{"compound": "H10 Mn3 N4 O2 S8 Sb4", "space_group": "P-1", "system": "(100)-oriented surface, outermost layer SbH2S, subsurface H, from the bulk band edges", "method": "r²SCAN+rVV10", "E_vac − E_CBM [eV]": 3.29}
{"compound": "Bi1 Ga1 Pt2 Zr2", "space_group": "I-42d", "system": "(101)-oriented surface, outermost layer Pt, subsurface ZrBi, from the bulk band edges", "method": "r²SCAN", "E_vac − E_CBM [eV]": 3.34}
{"compound": "KSm(SO4)2·H2O", "space_group": "P21/c", "system": "(100) surface, ending in O (out of OH) over O (out of SO), S (out of SO), O, H (out of OH) and O, from the bulk band edges", "method": "r²SCAN", "remark": "4f levels left out", "E_vac − E_CBM [eV]": 2.54}
{"compound": "cubic KMnF3", "system": "(210)-oriented surface, outermost layer KF, subsurface MnF2, from the bulk band edges", "method": "HSE06", "E_vac − E_CBM [eV]": 0.16}
{"compound": "Cd2 Hg1 S2 Se1", "space_group": "Cmc2_1", "system": "(100)-oriented surface, outermost layer CdS, subsurface CdS, from the bulk band edges", "method": "r²SCAN+rVV10", "E_vac − E_CBM [eV]": 5.27}
{"compound": "Mo1 O6 Sc2", "space_group": "P4_2/mnm", "system": "(110)-oriented surface, outermost layer O, subsurface 2 O, from the bulk band edges", "method": "r²SCAN", "E_vac − E_CBM [eV]": 5.27}
{"compound": "Ba3CaNb2O9", "space_group": "P-3m1", "system": "(01-12) surface, ending in half a plane of O over BaNb, from the bulk band edges", "method": "HSE06", "E_vac − E_CBM [eV]": 1.94}
{"compound": "C10H4O4Pb", "space_group": "P-1", "system": "(100)-oriented surface, outermost layer PbO (out of PbCO3), subsurface a half layer of H, C, O, CO2 (out of PbCO3) and 2 C, from the bulk band edges", "method": "HSE06", "E_vac − E_CBM [eV]": 2.54}
{"compound": "Cs3PuO4(OH)2·3H2O", "space_group": "C2/c", "system": "(111)-oriented surface, outermost layer H (out of OH), subsurface O (out of OH), H (out of OH), CsH, H, O (out of OH) and H, from the bulk band edges", "method": "HSE06", "E_vac − E_CBM [eV]": 1.94}
{"compound": "O8 Se1 Te3", "space_group": "P-1", "system": "(100)-oriented surface, outermost layer O, subsurface O and Te, from the bulk band edges", "method": "r²SCAN+rVV10", "E_vac − E_CBM [eV]": 3.36}
{"compound": "Sb1 Se3 Si1", "space_group": "R-3", "system": "(0001)-oriented surface, outermost layer 3 Se, subsurface Si, from the bulk band edges", "method": "r²SCAN+rVV10", "E_vac − E_CBM [eV]": 4.37}
{"compound": "double perovskite Sr2NiMoO6", "space_group": "I4/m", "system": "(001)-oriented surface, outermost layer NiMoO4, subsurface Sr2O2, from the bulk band edges", "method": "r²SCAN+U", "E_vac − E_CBM [eV]": 3.80}
{"compound": "Al1 As1 Ga1 P1", "space_group": "R3m", "system": "(01-18)-oriented surface, outermost layer Al1 As1 Ga1 P1, subsurface Al1 As1 Ga1 P1, from the bulk band edges", "method": "HSE06", "E_vac − E_CBM [eV]": 3.63}
{"compound": "Cl1 Co2 H3 O3", "space_group": "C2/m", "system": "(31-1)-oriented surface, outermost layer OHCl, subsurface 2 Co, from the bulk band edges", "method": "r²SCAN+U", "E_vac − E_CBM [eV]": 3.64}
{"compound": "ZnGa2TeS3", "space_group": "P1", "system": "(001) surface, ending in half a plane of Ga over Te, from the bulk band edges", "method": "HSE06", "E_vac − E_CBM [eV]": 3.02}
{"compound": "olivine-type Mg2SnSe4", "system": "(010)-oriented surface, outermost layer a half layer of MgSe2, subsurface MgSnSe2, from the bulk band edges", "method": "HSE06", "E_vac − E_CBM [eV]": 3.75}
{"compound": "Cr1 La3 N5", "space_group": "I4/mcm", "system": "(101)-oriented surface, outermost layer a half layer of N, subsurface N and La, from the bulk band edges", "method": "r²SCAN", "E_vac − E_CBM [eV]": 3.06}
{"compound": "Ba2 Cd2 Cu2 S5", "space_group": "C2/m", "system": "(10-1)-oriented surface, outermost layer Cd, subsurface S, from the bulk band edges", "method": "r²SCAN", "E_vac − E_CBM [eV]": 3.11}
{"compound": "N2 Ti1 Zn1", "space_group": "P3m1", "system": "(11-20)-oriented surface, outermost layer N2 Ti1 Zn1, subsurface N2 Ti1 Zn1, from the bulk band edges", "method": "HSE06", "E_vac − E_CBM [eV]": 2.68}
{"compound": "Fe1 Ho1 O3", "space_group": "Pnma", "system": "(121)-oriented surface, outermost layer O, subsurface 2 O, O and O, from the bulk band edges", "method": "HSE06", "remark": "4f levels left out", "E_vac − E_CBM [eV]": 3.58}
{"compound": "As2 Ca1 Ga2", "space_group": "R-3m", "system": "(10-11)-oriented surface, outermost layer Ga, subsurface As, from the bulk band edges", "method": "r²SCAN", "E_vac − E_CBM [eV]": 3.04}
{"compound": "Ni9O10", "space_group": "P-1", "system": "(1-11) surface, ending in O over Ni, O, Ni, O and Ni, from the bulk band edges", "method": "r²SCAN+U", "E_vac − E_CBM [eV]": 5.15}
{"compound": "La3VO6", "space_group": "Cmc21", "system": "(221) surface, ending in O over O and O, from the bulk band edges", "method": "r²SCAN+U", "E_vac − E_CBM [eV]": 1.83}
{"compound": "O8 Ta2 Zn3", "space_group": "C2/c", "system": "(001)-oriented surface, outermost layer a half layer of Zn, subsurface O, O, Ta, 2 O, Zn, 2 O, Ta, O, O, 2 Zn and O, from the bulk band edges", "method": "HSE06", "E_vac − E_CBM [eV]": 3.12}
{"compound": "Ba1 O16 Ti8", "space_group": "P-1", "system": "(010)-oriented surface, outermost layer 2 O, subsurface 2 Ti, from the bulk band edges", "method": "r²SCAN+U", "E_vac − E_CBM [eV]": 5.04}
{"compound": "BaSrSiS4", "space_group": "P21/m", "system": "(010) surface, ending in half a plane of S over BaSrSiS2, from the bulk band edges", "method": "HSE06", "E_vac − E_CBM [eV]": 2.62}
{"compound": "Cr4 Ga1 Ni1 S8", "space_group": "F-43m", "system": "(110)-oriented surface, outermost layer S (out of CrS2), subsurface CrS (out of CrS2), NiGaCr2S4 and CrS2, from the bulk band edges", "method": "r²SCAN", "E_vac − E_CBM [eV]": 5.00}
{"compound": "Cd1 Hg1 Te2", "space_group": "P3m1", "system": "(11-20)-oriented surface, outermost layer Cd1 Hg1 Te2, subsurface Cd1 Hg1 Te2, from the bulk band edges", "method": "HSE06", "E_vac − E_CBM [eV]": 4.77}
{"compound": "Ga1 O1", "space_group": "P4_12_12", "system": "(110)-oriented surface, outermost layer O, subsurface Ga1 O1, from the bulk band edges", "method": "r²SCAN", "E_vac − E_CBM [eV]": 2.02}
{"compound": "Cu3 Nb1 Se1 Te3", "space_group": "R3m", "system": "(11-20)-oriented surface, outermost layer a half layer of Cu2Te2, subsurface CuNbTeSe, from the bulk band edges", "method": "r²SCAN+rVV10", "E_vac − E_CBM [eV]": 3.51}
{"compound": "Bi2 O5 Ti1", "space_group": "Cmc2_1", "system": "(100)-oriented surface, outermost layer O, subsurface Bi, O and TiO, from the bulk band edges", "method": "r²SCAN", "E_vac − E_CBM [eV]": 4.35}
{"compound": "Ag3 O4 Sb1", "space_group": "P4_122", "system": "(110)-oriented surface, outermost layer AgO, subsurface SbO2, from the bulk band edges", "method": "r²SCAN", "E_vac − E_CBM [eV]": 5.35}